According to r2SCAN+rVV10, the reaction Hf-O + NH3 → Hf-NH2 + H-O of one molecule with one Hf-O bond in amorphous Hf2Si2O5N2 (at one 1.89 Å bond picked as typical, with the attacked Hf bonded to 3 O and 2 N, and the leaving O to 1 Si and 1 Hf at an angle of 157° to the bond) (remark: a learned potential made the glass) has a ΔZPE of the pre-reaction complex (vs. free molecule + bare glass) of 0.13 eV.
At the transition-state theory on RPBE//r2SCAN+rVV10 level, the reaction O-H* + BCl3 → O-BCl2* + HCl (first ligand exchange) on chlorinated α-Al2O3(0001), with 5.1 terminal Cl and 5.1 bridging OH per nm² (1.37 nm² cell) (remark: r2SCAN+rVV10 missed its lab check on barriers) shows a lg(r/s⁻¹) per vacant site for reaction from the gas phase at 100 °C and 1 Torr of -35.0, a lg(r/s⁻¹) per vacant site for reaction from the gas phase at 200 °C and 1 Torr of -26.9, a lg(r/s⁻¹) per vacant site for reaction from the gas phase at 300 °C and 1 Torr of -21.6 and a lg(r/s⁻¹) per vacant site for reaction from the gas phase at 400 °C and 1 Torr of -17.9.
According to harmonic transition-state theory on RPBE//rev-vdW-DF2, the reaction H2* → 2 H* on Si-terminated PtSi(011) (axes b < a < c) precovered with 5.1 H per nm² (1.58 nm² cell) has a log10 k_fwd (s⁻¹) at 200 °C of 0.9, a log10 k_fwd (s⁻¹) at 300 °C of 2.5, a log10 k_fwd (s⁻¹) at 400 °C of 3.6, a log10 k_b (s⁻¹ per site, unit coverages) at 300 °C of 8.9 and a log10 of the reactive sticking probability at 300 °C, assuming no blocking by the layer of -10.0.
At the DFT (LDA) level, Sr-Ti co-doped wurtzite AlN with 12.5% Sr and 12.5% Ti on the cation sites (zero stress, one Al₃₆Sr₆Ti₆N₄₈ SQS supercell, coherent switching path through the planar layered-hexagonal structure) (remark: not checked against measurements) shows a polarization switching barrier of 171.8 meV per formula unit, an energy of the switched state relative to the initial state, with the dopant sites unchanged of -5.7 meV per formula unit and a switched charge density along c divided by two (P_s) of 123.7 μC/cm2.
At the HSE06 on r2SCAN geometries level, an O atom (bonded to 3 In and 1 Zn at 1.98 to 2.41 Å) in amorphous In-Ga-Zn oxide (In:Ga:Zn = 5:1:3) (defect-free, quenched sample 5) (remark: such values missed their lab check; a learned potential made the glass) shows a ¹⁷O NMR quadrupolar coupling parameter C_Q of 2.76 MHz.
At the B3LYP-D4/C-PCM level, the transition state in the aqueous oxidation of the Si-H bond of Si(SiH3)3-H (a cluster model of silicon) by H2O2 (6 further explicit waters, etchant at 1 mol/L, one-step oxidation; at this point: Si-O forms, H-O forms, Si-H breaks and O-O breaks) shows a Si–H_LG distance (LG: leaving group) of 1.548 Å, an abs(ν_imag) of 561 cm⁻¹, a silicon–oxygen separation along the forming bond of 1.875 Å and an angle of the bond being formed to the leaving-group bond of 62 deg.
At the DFT-HSE06 level, the Ge-B pair (Ge_{Si}–B_{Si}) in 4H-SiC (No. 186) (4H polytype, charge 0, spin 1/2, on the hexagonal site of Si and the hexagonal site of Si, about C1 symmetry, nucleus: Si with 4 C at 1.86 to 1.89 Å, 1.86 Å from the atom with the most spin, the lower in isotropic coupling's size of 2 such) (remark: the isotropic part lacks core polarization) shows an isotropic ²⁹Si hyperfine parameter A_iso of 25.7 MHz and a ²⁹Si anisotropic HFCC A_aniso (A∥ = A_iso + 2A_aniso) of 0.59 MHz.
At the DFT-r2SCAN level, cleavage through a sheet of Co on Ru sites in the (0001) plane of Ru (P63/mmc) (3.95 Co per nm² or 1 per 4 primitive cells of the plane, neutral cell, cut between atomic planes 2.13 Å apart) shows a maximum local magnetic moment at a rigid opening of 2.2 Å of 1.96 μB and a maximum local magnetic moment at large rigid separation of 1.96 μB.
At the r2SCAN+rVV10 level, (Al, Y)-codoped Pbcn HfO₂ with 3.12% Al and 3.12% Y on the cation sublattice and 1.56% compensating vacancies on the O sublattice (fully relaxed Hf₃₀AlYO₆₃ supercell, one special quasi-random structure) shows an effective coordination number around O of 2.9 and a mean bond distance of O to its bonded neighbours of 2.075 Å.
At the HSE06 ΔSCF on r2SCAN geometries level, an In atom (neighbours O at 2.05, 2.05, 2.23, 2.28, 2.38 and 2.40 Å; nearest metal Ga at 3.10 Å) in a-In–Ga–Zn–O with cation ratio In:Ga:Zn = 10:1:1 (melt-quench model no. 7, without defects) (remark: not checked against measurements; a learned potential made the glass) shows an In 3d core-level binding energy shift relative to the In average in the defect-free film of 0.20 eV.
According to transition-state theory on rev-vdW-DF2//r2SCAN+rVV10, the reaction N-AlEt2* + NH3 + NH3 → N-AlEt(NH2)* + C2H6 + NH3 (co-reactant's ligand exchange; following N-H* + AlEt3 → N-AlEt2* + C2H6; the grafted Al is bonded to one N and two NH2 of the surface) on β-Si₃N₄(0001) (NH₂: 6.0/nm², NH: 6.0/nm²) (simulation box cross-sectional area: 1.50 nm2) (remark: r2SCAN+rVV10 missed its lab check on barriers; other bonds change too) has a log10(k_f/s⁻¹) at 100 °C starting from the adsorbed pre-reaction complex of -2.6, a log10(k_f/s⁻¹) at 200 °C starting from the adsorbed pre-reaction complex of 0.5, a log10(k_f/s⁻¹) at 300 °C starting from the adsorbed pre-reaction complex of 2.6 and a log10(k_f/s⁻¹) at 400 °C starting from the adsorbed pre-reaction complex of 4.0.
At the transition-state theory on RPBE//r2SCAN+rVV10 level, the etch step NF3(g) → 2 F (each on 1 Hf) + NF (on 1 O), with the surface's Hf-O parted (NF3 breaking its N-F bond) on bare amorphous HfO₂ surface (periodic surface cell, 1.19 nm² in area) (remark: not checked against measurements; one patch of a glass that a learned potential made) shows a lg(r/s⁻¹) per free surface site at 25 °C, starting from the gas at a pressure of 1 Torr of -3.3, a lg(r/s⁻¹) per free surface site at 250 °C, starting from the gas at a pressure of 1 Torr of -1.2 and a lg(r/s⁻¹) per free surface site at 600 °C, starting from the gas at a pressure of 1 Torr of 0.1.